First-principles data

Formula & Space group & Method & Result \\
\hline
NaPuSiS4 & P-1 & DFT-r2SCAN & modulus of the Pu atomic spin moment with SO coupling 4.57 Bohr magnetons; total spin mag. moment incl. SO coupling 4.85 μB per formula unit \\
CuIrNi & Cmcm & DFT-r2SCAN & modulus of the Ni atomic spin moment with SO coupling 0.39 Bohr magnetons; modulus of the Ir atomic spin moment with SO coupling 0.29 Bohr magnetons \\
RbGdTeS & R3m & r2SCAN+rVV10 & modulus of the Gd atomic spin moment with SO coupling 6.96 Bohr magnetons \\
CuTl$_{2}$CsCl$_{5}$ & I422 & r2SCAN+U+rVV10 & modulus of the Cu atomic spin moment with SO coupling 0.55 Bohr magnetons \\
Rb$_{3}$OsO$_{6}$H$_{2}$ & P2$_{1}$/m & DFT-r2SCAN & modulus of the Os atomic spin moment with SO coupling 0.34 Bohr magnetons; total spin mag. moment incl. SO coupling 0.97 μB per formula unit \\
Bi2FeGaO6 & P1 & r2SCAN+U & modulus of the Fe atomic spin moment with SO coupling 3.77 Bohr magnetons \\
KPbCoCl5 & C2/c & r2SCAN+U+rVV10 & modulus of the Co atomic spin moment with SO coupling 2.59 Bohr magnetons \\
Mn$_{2}$Te$_{3}$ & P6$_{3}$/mcm & DFT-r2SCAN & modulus of the Mn atomic spin moment with SO coupling 4.13 Bohr magnetons; total spin mag. moment incl. SO coupling 8.06 μB per formula unit \\
Ir$_{2}$MnMg & P4/mmm & DFT-r2SCAN & modulus of the Mn atomic spin moment with SO coupling 3.56 Bohr magnetons \\
Ca2Sc2Bi2S & I4/mmm & r2SCAN+rVV10 & modulus of the Sc atomic spin moment with SO coupling 0.25 Bohr magnetons; total spin mag. moment incl. SO coupling 1.19 μB per formula unit \\
Pa$_{2}$AcO$_{6}$ & P$\bar{3}$m1 & DFT-r2SCAN & modulus of the Pa atomic spin moment with SO coupling 0.30 Bohr magnetons; total spin mag. moment incl. SO coupling 0.79 μB per formula unit \\
PtRuNiU & Pmmm & DFT-r2SCAN & modulus of the U atomic spin moment with SO coupling 0.00 Bohr magnetons; modulus of the Ni atomic spin moment with SO coupling 0.00 Bohr magnetons; modulus of the Ru atomic spin moment with SO coupling 0.00 Bohr magnetons; total spin mag. moment incl. SO coupling 0.00 μB per formula unit \\
NpTl$_{3}$I$_{8}$ & C222 & r2SCAN+U & modulus of the Np atomic spin moment with SO coupling 3.04 Bohr magnetons; total spin mag. moment incl. SO coupling 2.90 μB per formula unit \\
Cr2Pd6Pt & Fmmm & DFT-r2SCAN & modulus of the Cr atomic spin moment with SO coupling 3.18 Bohr magnetons \\
CrW$_{2}$Ti & F$\bar{4}$3m & DFT-r2SCAN & modulus of the Cr atomic spin moment with SO coupling 1.69 Bohr magnetons \\
TaYGd$_{2}$O$_{7}$ & Cmcm & DFT-r2SCAN & modulus of the Gd atomic spin moment with SO coupling 6.80 Bohr magnetons \\
TlNi(CO3)2 & R-3 & r2SCAN+U & modulus of the Tl atomic spin moment with SO coupling 0.21 Bohr magnetons; modulus of the Ni atomic spin moment with SO coupling 1.72 Bohr magnetons \\
PuLaCaO$_{6}$ & P$\bar{3}$1c & DFT-r2SCAN & modulus of the Pu atomic spin moment with SO coupling 1.07 Bohr magnetons \\
PtPd$_{2}$Mn & P4/mmm & DFT-r2SCAN & modulus of the Mn atomic spin moment with SO coupling 4.13 Bohr magnetons \\
Pa$_{3}$YbO$_{8}$ & Pm$\bar{3}$m & DFT-r2SCAN & modulus of the Yb atomic spin moment with SO coupling 0.28 Bohr magnetons; modulus of the Pa atomic spin moment with SO coupling 0.04 Bohr magnetons; total spin mag. moment incl. SO coupling 0.14 μB per formula unit \\
Ni$_{14}$FeTa & P4/mmm & DFT-r2SCAN & modulus of the Fe atomic spin moment with SO coupling 3.28 Bohr magnetons; total spin mag. moment incl. SO coupling 10.65 μB per formula unit \\
NiGdSb$_{2}$ & P4/nmm & DFT-r2SCAN & modulus of the Gd atomic spin moment with SO coupling 7.07 Bohr magnetons \\
Li$_{3}$WP$_{2}$O$_{8}$ & C2/m & r2SCAN+U & modulus of the W atomic spin moment with SO coupling 1.54 Bohr magnetons \\
NpCuCsTe$_{3}$ & Cmcm & r2SCAN+rVV10 & modulus of the Np atomic spin moment with SO coupling 3.14 Bohr magnetons \\
Y$_{2}$MnPt$_{4}$Al$_{3}$ & P$\bar{4}$m2, no. 115 & DFT-r2SCAN & modulus of the Mn atomic spin moment with SO coupling 3.82 Bohr magnetons \\
Ni8IrS8 & Fm-3m & DFT-r2SCAN & modulus of the Ni atomic spin moment with SO coupling 0.36 Bohr magnetons; total spin mag. moment incl. SO coupling 3.63 μB per formula unit \\
Hf$_{2}$CoLaN$_{4}$ & Cmcm & DFT-r2SCAN & modulus of the Co atomic spin moment with SO coupling 1.69 Bohr magnetons; total spin mag. moment incl. SO coupling 2.03 μB per formula unit \\
NaCm2F8 & C2/m & DFT-r2SCAN & Cm-site μ$_{spin}$ magnitude (incl. SO coupling) 5.84 Bohr magnetons; total spin mag. moment incl. SO coupling 12.65 μB per formula unit \\
TaAg$_{2}$F$_{8}$ & C2/m & r2SCAN+rVV10 & modulus of the Ag atomic spin moment with SO coupling 0.31 Bohr magnetons; total spin mag. moment incl. SO coupling 0.97 μB per formula unit \\
PuAgCsCl$_{5}$ & C2/c & r2SCAN+U & modulus of the Pu atomic spin moment with SO coupling 4.57 Bohr magnetons; total spin mag. moment incl. SO coupling 4.86 μB per formula unit \\
Ce$_{2}$O$_{2}$IBr & P4mm & r2SCAN+U & modulus of the Ce atomic spin moment with SO coupling 0.93 Bohr magnetons; total spin mag. moment incl. SO coupling 1.98 μB per formula unit \\
SnMn$_{2}$Rb$_{3}$Cl$_{9}$ & P$\bar{3}$m1 & r2SCAN+U+rVV10 & modulus of the Mn atomic spin moment with SO coupling 4.44 Bohr magnetons \\